Within SevenNet-l3i5 (machine-learned potential), Li substituting for Cu in CoCuAl2 [Fm-3m] (1 in 8) is found to have a substitutional energy of 0.03 eV.
A film, in (101̄0) orientation, of SnAgY (about 8 Å thick) was studied in SOGGA, where its WF equals 4.49 eV.
Within PET-MAD-S 1.6 (machine-learned potential), neutral V_Se (site 2 of 4) in monoclinic TaZr₂HfSe₈ [P2/m] (24-atom cell, from the pure elements) (remark: doubtful: it includes the strain energy of another functional's geometry) is found to have an E_form of 3.68 eV.
hexagonal Au₂Nb (101̄0) [P6/mmm] (12.0 Å film) was studied in r2SCAN meta-GGA, where its mean nearest-neighbour (NN) spacing equals 2.717 Å, its distance between the top and bottom atomic planes of the slab equals 10.84 Å and its minimum distance between any two atoms equals 2.692 Å.